Calculated properties

gaseous HfCl3(NEt2), name: trichloro(diethylamido)hafnium
functional: binary-encounter-Bethe (BEB) theory on G0W0 levels//ωB97X-D3(BJ)
remark: not checked against measurements
electron-impact TICS at 70 eV: 28.0 Å²
electron-impact TICS at 100 eV: 27.1 Å²
electron-impact TICS at 200 eV: 21.2 Å²
electron-impact TICS at 500 eV: 12.3 Å²
electron-impact TICS at 1000 eV: 7.40 Å²

reaction Al(EtCp)(CH3)2* → Al(CH3)2* + (EtCp)* on Al/Co-terminated CoAl(110)
functional: harmonic transition-state theory on optB88-vdW//rev-vdW-DF2
remark: the same calculation in rev-vdW-DF2 missed its lab check on barriers; an adsorbate's ring lies on the surface, and has nearly left its metal; only an estimate, as no saddle converged
log10 of the forward rate constant in s⁻¹ at 200 °C: 11.5
log10 of the forward rate constant in s⁻¹ at 300 °C: 11.9
log10 of the forward rate constant in s⁻¹ at 400 °C: 12.3

O-vacancy defect near the interface of an amorphous ZrO2 film on amorphous SiO2, z = 5.6 Å into a-SiO2 (z = 0 at interface 2), bonding neighbors: 2 Si, EF = 0 at the a-ZrO2 VBM, O2 molecules as chemical potential reference
functional: hybrid DFT (HSE06)
remark: one site in one model; not checked against measurements
ΔHf (q = 0): 4.83 eV

alpha-alumina, F–Zn defect pair (FO–ZnAl), charge +1, spin 1/2, about C1 symmetry, nucleus: O with 3 Al at 1.91 to 2.00 Å, with the most spin
functional: r²SCAN on HSE06 geometries
remark: in a test radical the isotropic part was over 25% off the all-electron value
isotropic ¹⁷O HFCC: -74.4 MHz
electron–nuclear dipolar coupling constant T for ¹⁷O (A∥ = A_iso + 2T): -88.9 MHz

α-cristobalite SiO2(101) with 4.9 single silanols per nm², band of the symmetric Si-C stretch of CH3 bonded to Si (mixed with the symmetric Si-O stretch of O bonded to two Si; one mode per cell) at the reacting site before the step O-SiMe3* + MoO2Cl2 → O-MoO2Cl* + SiMe3Cl (earlier: SiMe3(NMe2) binds at O-H and loses NMe2 as HNMe2), 1.6 nm² cell
functional: DFT (PBEsol)
remark: not checked against measurements; less sure, as it couples to atoms that were held
integrated IR absorption intensity per cell, polarised along the surface normal: 5.0 km/mol

O at the Σ3 (112)[1-10] symmetric tilt grain boundary in fcc Ir, interstitial, 5.52 solute atoms per nm²
functional: r²SCAN + Landauer transport
remark: this method missed its lab check on pure metals' clean boundaries; may not be converged
impurity-induced excess boundary resistance (resistance × area): 0.114 fΩ m²
resistance-area product: 0.688 fΩ m²
average electron reflection coefficient: 57.9 %
Landauer conductance divided by cross-sectional area: 0.8413 ×10¹⁵ S/m²

Pb at the coincidence interface of Mo(001) with TiN(001), one solute atom per 0.79 nm², matched at 8:9 surface cells, rotated by 45°, TiN strained by -0.7% and -0.7%
functional: RPBE
remark: not checked against measurements; an idealized interface, with no sites tried inside the TiN
segregation energy at the preferred site with respect to the substitutional position in bulk Mo (negative = exothermic): -1.70 eV

alpha-quartz germanium dioxide, Al–H defect pair (Al_Ge–H_i), charge 0, C1 symmetry, local vibrational mode: the 4th highest of 6, in a phonon gap
functional: DFT (r2SCAN)
remark: its lab check passed, but had no case like this
ν_harm: 656 cm-1
harmonic vibrational frequency with ¹⁸O substituted for ¹⁶O at an O site 0.98 Å from the defect H atom: 633 cm-1

otherwise H-terminated GaN(0001), reaction N2H4(g) + C2H5* → N2H3* + C2H6(g) (exchange with a surface group; the molecule's H atom bonds to the surface group's C atom, and the rest of the molecule stays on the surface) at a surface Ga atom, 0.75 ML H coverage, H on an adjacent Ga, 1.05 nm² surface cell
functional: transition-state theory on r²SCAN+rVV10
remark: not checked against measurements; the barrier may be largely the molecule's release from another site
log10 of the gas-surface reaction rate in s⁻¹ per free site at a reactant gas pressure of 1 Torr and 700 °C: 3.8
log10 of the gas-surface reaction rate in s⁻¹ per free site at a reactant gas pressure of 1 Torr and 900 °C: 3.5
log10 of the gas-surface reaction rate in s⁻¹ per free site at a reactant gas pressure of 1 Torr and 1100 °C: 3.3
log10 of the rate constant in s⁻¹ from the adsorbed state at 700 °C: 5.6
log10 of the rate constant in s⁻¹ from the adsorbed state at 900 °C: 6.9
log10 of the rate constant in s⁻¹ from the adsorbed state at 1100 °C: 7.8

amorphous mixed oxide of indium, gallium and zinc in the atomic proportions 1:2:1, O atom (bonded to 3 In and 1 Ga; 3.01 Å from the defect) at an O vacancy (charge 0; the missing O was bonded to 1 In, 1 Ga and 1 Zn; nearest metals Ga at 1.7 Å, In at 1.8 Å, Zn at 1.9 Å, Ga at 3.7 Å and In at 4.0 Å)
functional: DFT (r2SCAN)
remark: such values missed their lab check; a learned potential made the glass
C_Q(¹⁷O): -2.87 MHz
electric field gradient asymmetry parameter: 0.17

aqueous conversion of [Co(C6H6O7)(H2O)3]⁺ (octahedral, singlet, ligand bound by 1 alcohol OH and 2 carboxyl O, protonated at carboxyl O and coordinated alcohol O) to [Co(C6H6O7)(H2O)3]⁺ (octahedral, singlet, ligand bound by 1 alcohol O and 2 carboxyl O, protonated at carboxyl O ×2), ligand, in any protonation state: citrate
functional: ωB97M-V/SMD//B3LYP-D4 with 12 explicit outer waters and a learned potential's vibrations
remark: not checked against measurements; unsure by about 10 kJ/mol; a species may have a lower form
change in standard Gibbs free energy at 25 °C: 14.0 kJ mol⁻¹

Pd2Si (space group P-62m), dissolved Be, rich limits set by the pure elements or spontaneous vacancies, ignoring other compounds
functional: optB86b-vdW on r²SCAN geometries
remark: the same calculation in r2SCAN missed its lab check; this route is in doubt
Q (V_Pd mechanism, equilibrium, Pd-rich, from the most stable site): 4.86 eV
equilibrium activation energy Q for diffusion via Pd vacancies in the Si-rich limit, measured from its lowest-energy site: 1.64 eV

gas-phase protolysis Ir(acac)(cod) + (CH3)3CNH2 → Ir((CH3)3CNH)(cod) + Hacac, Hacac: acetylacetone (enol), acac: acetylacetonate, cod: 1,5-cyclooctadiene
functional: r²SCAN-D4//ωB97X-D3(BJ)
remark: the same calculation in ωB97M-V missed its lab check on transition metals' reaction enthalpies
enthalpy of reaction at 298 K: 145.4 kJ mol⁻¹

C-type yttrium oxide, Ge–vacancy defect pair (GeY–VY), charge -1, spin 1/2, on the Y site with 6 O at a mean 2.28 Å and the Y site with 6 O at a mean 2.28 Å, about C1 symmetry, nucleus: O with 4 Y at 2.20 to 2.33 Å, 2.89 Å from the atom with the most spin
functional: DD-PBE0 on HSE06 geometries
remark: this charge is never the stable one
isotropic ¹⁷O HFCC: -6.77 MHz
electron–nuclear dipolar coupling constant T for ¹⁷O (A∥ = A_iso + 2T): -4.59 MHz
CQ(¹⁷O): 0.71 MHz
Voronoi atomic spin population ρ: 0.024 electrons

oxygen vacancy (V_O) close to the interface of ZnO(11-20) with amorphous Al2O3, 4.2 Å from interface 1 in a-Al2O3, coordinated by 3 Al
functional: hybrid DFT (HSE06)
remark: one site in one model
net magnetic moment (spin only) in charge state +2: 0.00 μ_B
shortest Al-Al distance across the vacancy in charge state +2: 3.83 Å

(010)-oriented β-Ga2O3 with a hydroxylated surface (terminal OH: 5.8 × 10¹⁴ cm⁻², bridging OH: 5.8 × 10¹⁴ cm⁻²), surface Ga atom (bonded to 5 O, and to N of the adsorbate; 1.7 Å below the adsorbate-free surface's top heavy atom) beside the adsorbed product of the step O-H* + Zr(NMe2)4 → O-Zr(NMe2)3* + HNMe2, adsorbate coverage of 0.73 per nm²
functional: HSE06 ΔSCF on r²SCAN+rVV10 geometries
remark: its lab check passed, but had no case like this; its calibration, in a metal, may not carry over; the product may have lower forms
Ga 2p3/2 core-level binding energy (CLBE, from the surface's pre-adsorption vacuum level, aligned to one measured peak): 1122.25 eV